Computed values

At the r2SCAN level, tetragonal Mg4HfIn5 (No. 123) shows a Hf–In nearest-neighbor distance of 3.13 Å and a Mg–In nearest-neighbor distance of 3.14 Å.
According to r2SCAN + SOC, CuInCl4 (I-4) has a spin splitting ΔEVB of 40 meV and a magnitude of the conduction-band spin splitting of 0.00 meV.
According to r2SCAN, monoclinic Mg4Cu2Zn3 (No. 12) has a C_abs/V of a small sphere in water (400–700 nm) of 10 μm²/μm³ and a C_abs/V of a small sphere in water (700–1350 nm) of 3.3 μm²/μm³.
According to r2SCAN+U, orthorhombic KEuPO4 (No. 62) has an average spin moment ms per Eu site including the moments it induces of 6.99 Bohr magnetons.
At the r2SCAN level, monoclinic Hf4Ni2Ga5 (No. 10) shows an Im ε_inter at ħω = 0.5 eV of 66, an Im ε_inter at ħω = 0.75 eV of 49, an Im ε_inter at ħω = 1 eV of 35, an Im ε_inter at ħω = 1.25 eV of 27, an Im ε_inter at ħω = 1.5 eV of 22 and an Im ε_inter at ħω = 2 eV of 22.
At the r2SCAN level, monoclinic Pr(OH)2Cl (No. 11) shows a m*_DOS (electrons) of 0.96 m₀, a 300 K effective density of conduction-band states NC of 2.3e+19 per cm³, an energy separation between the two lowest conduction bands of 0.61 eV, a hole mass of 1.7 m₀, a hole DOS mass mdh of 1.8 m₀ and an effective density of states in the valence band at room temperature of 6e+19 per cm³.
At the r2SCAN level, orthorhombic LaNiOs (No. 74) shows a partial DOS of La 5d states at EF per eV and La atom of 0.37, a partial DOS of La 4f states at EF per eV and La atom of 0.061, a partial DOS of Ni 3d states at EF per eV and Ni atom of 0.67 and a partial DOS of Os 5d states at EF per eV and Os atom of 0.64.
At the r2SCAN+rVV10 level, rhombohedral K3Ag3CdBr8 (No. 166) shows a calculated lowest direct bandgap of 2.78 eV.
At the r2SCAN level, orthorhombic CoTa8Se8 (No. 62) shows an E_form of -0.7 eV atom⁻¹.
At the r2SCAN level, Hf2RuIn (P4/mmm) shows an E_form of -0.5 eV atom⁻¹.
At the r2SCAN level, tetragonal Zn3Al5 (No. 123) shows a Zn 3d orbital occupancy per atom of 10, a centre of gravity of the occupied Zn 3d states with respect to the Fermi energy of -7.98 eV, an Al 3p orbital occupancy per atom of 2.2 and a centre of gravity of the occupied Al 3p states with respect to the Fermi energy of -4.57 eV.
At the r2SCAN+U level, tetragonal Ca2NpF8 (No. 139) shows a magnetic moment of 0.3 Bohr magnetons per atom.
According to r2SCAN, tetragonal CaY2CBi (No. 123) has a shear modulus of 52.6 GPa, a Young's modulus of elasticity of 126 GPa, a Poisson's ratio of 0.20, a density ρ of 6.04 g/cm³, a modulus of hydrostatic compression of 68.1 GPa and a universal anisotropy index A^U of 0.17.
According to r2SCAN+rVV10 shifted to the HSE06 gap, cubic Cs2Sn2O3 (No. 199) has an α_dir(589 nm) of 0.00 per μm and an ideal solar cell efficiency η (thickness L = 0.5 μm, direct absorption) of 18.5 %.
According to r2SCAN + SOC, tetragonal Ba5OSe4 (No. 79) has a valence-band spin-orbit splitting ΔSO of 0.35 eV, a spin splitting ΔEVB of 0.00 meV and a magnitude of the conduction-band spin splitting of 0.00 meV.
At the r2SCAN+U level, monoclinic Cs5PuO6 (No. 12) shows a magnetic moment of 0.1 Bohr magnetons per atom.